Calculated properties

formula; symmetry; theory; ΔH_f [eV atom⁻¹]
rubidium rhenium fluoride Rb2ReF6; P-3m1; r2SCAN; -2.78